At the DFT (r2SCAN) level, Ba$_3$La$_2$Sb$_4$ (Pnma, orthorhombic) shows a computed smallest direct band-gap energy E$_g$,dir of 0.59 eV.
According to r2SCAN+rVV10, BaSr$_2$Pb$_2$Sn$_4$ (C2/m, monoclinic) has a theoretical density of 6.51 g/cm^3, a formation energy ΔE$_{cp}$ relative to the most competing phases of 28 meV/atom, an energy of cohesion of 3.52 eV/atom and a total density of states (TDOS) at E$_F$ of 0.06 per eV per atom.
At the hybrid DFT (HSE06) level, Rb3Cr2Se4 (C2/c) shows a computed smallest direct band-gap energy E$_g$,dir of 0.76 eV.
According to r2SCAN+U, lammerite (Cu$_3$(AsO$_4$)$_2$) (P2$_1$/c, monoclinic) has a K$_0$ of 100 GPa.
According to r2SCAN+rVV10, K$_2$BaTe$_2$ (P$\bar{3}$m1, trigonal) has a K$_0$ of 21 GPa.
At the DFT (r2SCAN) level, Mn$_3$Fe$_2$Ge (P2/c, monoclinic) shows a largest atomic magnetic moment of 3.15 μ_B, a magnetic polarization J of 0.00 T, a modulus of the electron spin polarization P(E$_F$) of 0.00 % and a FM stabilisation energy against the most favourable competing order of -54 meV per magnetic atom.
At the DFT (r2SCAN) level, Zr$_3$MoN$_5$ (P2$_1$/m, monoclinic) shows a largest atomic magnetic moment of 0.90 μ_B and a magnetic polarization J of 0.00 T.
At the DFT (r2SCAN) level, BaWF8 (P4/nmm) shows a theoretical density of 6.04 g/cm^3, a formation energy ΔE$_{cp}$ relative to the most competing phases of -45 meV/atom and an energy of cohesion of 5.03 eV/atom.
According to r2SCAN+U, Fe$_3$RhO$_6$ (Ia$\bar{3}$, cubic) has a K$_0$ of 214 GPa.
At the DFT (PBEsol) level, Ti$_2$Fe$_3$Si (P6$_3$/mmc, hexagonal) shows a cell volume per atom of 12.3 Å^3/atom.
According to DFT (r2SCAN), the (111) surface of AgBiF4 (I41/amd) has a γ$_{surf}$ of 0.36 J m⁻².
According to DFT (r2SCAN), CoPd$_3$Se (P2$_1$, monoclinic) has a theoretical density of 9.97 g/cm^3, a formation energy ΔE$_{cp}$ relative to the most competing phases of 139 meV/atom, an energy of cohesion of 3.95 eV/atom and a total density of states (TDOS) at E$_F$ of 0.48 per eV per atom.